| Crystal | Case | Theory | ⁶⁹Ga quadrupolar coupling constant CQ [MHz] | Asymmetry parameter η | Spin-up minus spin-down electron count in the atom's Voronoi cell [electrons] | s-orbital spin population in the atom's PAW sphere [electrons] | Site-projected net spin of p character (PAW sphere) [electrons] |
|---|---|---|---|---|---|---|---|
| GaN | Co interstitial (Co_i), charge +1, spin 1, about C3v symmetry, nucleus: Ga with 4 N at 1.94 to 1.95 Å, 4.06 Å from the atom with the most spin, mean of 3 alike | HSE06 | 7.15 | 0.21 | 0.009 | 0.005 | 0.006 |